Q: What does DFT (r2SCAN) give for YNi2 [Fd-3m]?
A: The average DOS within approximately ±0.2 eV of the Fermi level is 0.466 states/eV per atom.

Task: estimate the DFT-LDA result for Zr₃MoAl₂N₂ (zirconium molybdenum aluminum nitride) [P3m1, #156] (in the Ti₃MoAl₂N₂ lattice).
Answer: average DOS within approximately ±0.2 eV of the Fermi level 0.335 states/eV per atom

Q: What does DFT-LDA give for lutetium dihydride [Fm3̄m, #225] (in the LaH₂ lattice)?
A: The average DOS within approximately ±0.2 eV of the Fermi level is 0.259 states/eV per atom and the average band velocity magnitude at E_F is 6.005 10⁵ m/s.

Task: estimate the MS2 result for theta-tantalum mononitride.
Answer: average DOS within approximately ±0.2 eV of the Fermi level 0.028 states/eV per atom

Task: estimate the DFT (PBEsol) result for Ti₂NbMoN₄ (titanium niobium molybdenum nitride) [Cmmm, #65].
Answer: average DOS within approximately ±0.2 eV of the Fermi level 0.485 states/eV per atom, polycrystalline shear modulus in the Voigt-Reuss-Hill approximation 154.4 GPa, Hill-averaged Young's modulus 399.9 GPa, isotropic Poisson ratio (VRH) 0.295, polycrystalline longitudinal sound velocity 8.559 km s⁻¹ and shear sound speed (polycrystalline) 4.618 km s⁻¹

Task: estimate the PBE+SOC result for MgPt [P-6m2].
Answer: average DOS within approximately ±0.2 eV of the Fermi level 0.466 states/eV per atom and average band velocity magnitude at E_F 7.757 10⁵ m/s

Q: What does WC give for CaAuBi [F-43m]?
A: The average DOS within approximately ±0.2 eV of the Fermi level is 0.126 states/eV per atom.

Q: What does DFT (r2SCAN) give for HfTiN₂ (hafnium titanium nitride) [R3m, #160]?
A: The average DOS within approximately ±0.2 eV of the Fermi level is 0.357 states/eV per atom and the average band velocity magnitude at E_F is 4.955 10⁵ m/s.

Task: estimate the DFT (PBE) result for hcp hafnium.
Answer: average DOS within approximately ±0.2 eV of the Fermi level 0.797 states/eV per atom, direction-averaged Drude plasma frequency 4.164 eV, ħω_p,ab 4.105 eV, c-axis unscreened plasma energy 4.279 eV, ρ × λ (directional average) 13.81 10⁻¹⁶ Ω m² and basal-plane ρλ 15.01 10⁻¹⁶ Ω m²

Q: What does r2SCAN+rVV10 give for ScGa₂YN₄ (scandium gallium yttrium nitride) [Cmmm, #65]?
A: The average DOS within approximately ±0.2 eV of the Fermi level is 0.072 states/eV per atom.

Task: estimate the DFT (PBE) result for the Nb-Ru-Rh-Al compound NbRuRhAl [P4mm, #99].
Answer: average DOS within approximately ±0.2 eV of the Fermi level 0.650 states/eV per atom and average band velocity magnitude at E_F 4.056 10⁵ m/s

Task: estimate the DFT (r2SCAN) result for NbVB [P3m1] (on the lattice of NbVC).
Answer: average DOS within approximately ±0.2 eV of the Fermi level 0.617 states/eV per atom, average band velocity magnitude at E_F 3.890 10⁵ m/s, direction-averaged Drude plasma frequency 4.715 eV, ħω_p,ab 5.186 eV, c-axis unscreened plasma energy 3.593 eV and ρ × λ (directional average) 9.446 10⁻¹⁶ Ω m²

Task: estimate the DFT (PBEsol) result for the Ta-Mo compound TaMo₂ [I4/mmm, #139].
Answer: average DOS within approximately ±0.2 eV of the Fermi level 0.429 states/eV per atom, average band velocity magnitude at E_F 7.965 10⁵ m/s, polycrystalline shear modulus in the Voigt-Reuss-Hill approximation 116.6 GPa, Hill-averaged Young's modulus 304.1 GPa, elastic stiffness c11 456.8 GPa and elastic stiffness c12 160.6 GPa

Q: What does LDA (VWN) give for TaWGe4 [P4/mmm]?
A: The average DOS within approximately ±0.2 eV of the Fermi level is 0.294 states/eV per atom.

Q: What does DFT (r2SCAN) give for gamma-magnesium silver antimonide?
A: The average DOS within approximately ±0.2 eV of the Fermi level is 0.115 states/eV per atom.

Q: What does DFT (PBEsol) give for fcc La [Fm-3m] (-2% biaxial strain in the (001) plane)?
A: The average DOS within approximately ±0.2 eV of the Fermi level is 1.732 states/eV per atom, the average band velocity magnitude at E_F is 4.841 10⁵ m/s, the direction-averaged Drude plasma frequency is 6.316 eV, the ħω_p,ab is 6.308 eV, the c-axis unscreened plasma energy is 6.333 eV and the ρ × λ (directional average) is 6.659 10⁻¹⁶ Ω m².

Q: What does DFT (PBEsol) give for B2 AgSc?
A: The average DOS within approximately ±0.2 eV of the Fermi level is 0.837 states/eV per atom, the average band velocity magnitude at E_F is 4.460 10⁵ m/s, the direction-averaged Drude plasma frequency is 5.011 eV and the ρ × λ (directional average) is 10.27 10⁻¹⁶ Ω m².

Q: What does DFT (PBE) give for the Ag-Ga compound Ag₂Ga₃ [P3̄m1, #164]?
A: The average DOS within approximately ±0.2 eV of the Fermi level is 0.385 states/eV per atom.

Q: What does DFT (PBEsol) give for NiB [Cmcm] (-1.2% biaxial strain in the (100) plane)?
A: The average DOS within approximately ±0.2 eV of the Fermi level is 0.286 states/eV per atom, the average band velocity magnitude at E_F is 4.424 10⁵ m/s, the direction-averaged Drude plasma frequency is 4.803 eV, the ρ × λ (directional average) is 11.44 10⁻¹⁶ Ω m², the strain energy is 2.752 meV atom⁻¹ and the mean biaxial stress (tension positive) is -4.962 GPa.

Task: estimate the DFT (r2SCAN) result for C15 Ir₂La.
Answer: average DOS within approximately ±0.2 eV of the Fermi level 0.499 states/eV per atom

Q: What does BLYP give for Ta2RuAl [I4/mmm]?
A: The average DOS within approximately ±0.2 eV of the Fermi level is 1.050 states/eV per atom and the average band velocity magnitude at E_F is 3.824 10⁵ m/s.

Q: What does WC give for the Li-Ag compound LiAg [Pm3̄m, #221] (in the MgAg lattice)?
A: The average DOS within approximately ±0.2 eV of the Fermi level is 0.294 states/eV per atom, the direction-averaged Drude plasma frequency is 6.902 eV and the ρ × λ (directional average) is 11.26 10⁻¹⁶ Ω m².

Task: estimate the DFT-LDA result for CdAuSn [P63/mmc] (remark: doubtful).
Answer: average DOS within approximately ±0.2 eV of the Fermi level 0.354 states/eV per atom

Task: estimate the PBE+SOC result for full-Heusler Pd₂LiGe (ε_[001] = -1%, uniaxial).
Answer: average DOS within approximately ±0.2 eV of the Fermi level 0.430 states/eV per atom and average band velocity magnitude at E_F 7.347 10⁵ m/s